With PBEsol, we obtain for the (001) surface of Cu3Al2 (C2/m) (5.2 Å film) an electron work function of 4.59 eV.
With r2SCAN, we obtain for LaNi₂P₂(100) (I4/mmm) (4.0 Å thick layer) an electron work function of 3.43 eV.